Simulation summary

Crystal; System; Method; Remark; Result
amorphous SiO2 bearing 1.4 free OH groups per nm²; ligand transfer O* + Hacnac → O-H* + acnac* (acnac = 4-iminopent-2-en-2-olate), which hands acnac to a top Si atom (originally bonded to 4 O), 1.45 nm² cell; ωB97M-V//r2SCAN+rVV10; "not checked against measurements; a higher saddle may lie on the way; another Si also takes a fifth neighbour, which the equation doesn't show; one patch of a glass that a learned potential made; the barrier may be largely the molecule's release from another site; the site is in a strained three-membered ring; the surface is metastable, as it has a lower form"; "forward activation barrier starting from the adsorbed reactant 2.11 eV; transition state energy with respect to the separated reactants -0.23 eV; energy barrier for the back reaction 0.97 eV"
bare β-Si3N4(0001) surface; "reaction WF5* → WF4* + F* (further dissociation; following WF6 → WF5* + F*; the grafted W is bonded to three N of the surface), 1.50 nm² cell"; RPBE//r2SCAN+rVV10; "not checked against measurements; the starting surface has a lower form"; "activation energy 0.69 eV; activation energy for the back reaction 2.57 eV"
bare Ge(111), with adatoms and rest atoms (2×2); etch step CF3I(g) → CF3 (on 1 Ge) + I (on 1 Ge) (CF3I breaking its C-I bond), 1.66 nm² cell; HSE06-D3(BJ)//r2SCAN+rVV10; not checked against measurements; "E(TS) − E(adsorbed reactants) 0.63 eV; TS energy relative to isolated reactants 0.13 eV; energy barrier for the reverse reaction 2.40 eV"
amorphous Al2O3 (7.2 F nm⁻²); ligand transfer F* + HCOOH → HCOO* + HF, which hands HCOO to a top Al atom (originally bonded to 2 O and 2 F), 1.11 nm² cell; RPBE//r2SCAN+rVV10; "r2SCAN+rVV10 missed its lab check on barriers; no saddle was found; one patch of a glass that a learned potential made; the barrier may be largely the molecule's release from another site; the ligand ends on another atom; the surface is metastable, as it has a lower form"; forward activation barrier starting from the adsorbed reactant 0.72 eV
otherwise clean Si(111)-(2×2) with adatoms; reaction I* + H* → HI(g) (recombinative desorption) at an adatom and the nearest rest atom (Ge-I and Ge-H), 1.54 nm² cell; rev-vdW-DF2//r2SCAN+rVV10; "r2SCAN+rVV10 missed its lab check on barriers; no saddle was found"; activation energy 1.65 eV
OH-terminated 4H-SiC(0001) with one OH per surface Si; reaction O-H* + AlMe3 → O-AlMe2* + CH4 (first ligand exchange), 0.98 nm² cell; RPBE//r2SCAN+rVV10; "r2SCAN+rVV10 missed its lab check on barriers; a lower path may exist; on the hexagonally stacked one of this polytype's two terraces"; "E(TS) − E(adsorbed reactants) 0.53 eV; TS energy relative to isolated reactants 0.90 eV; transition-state energy relative to the adsorbed products 2.29 eV; overall barrier for reaction and desorption, taken as the largest uphill energy difference from any earlier to any later state 0.90 eV"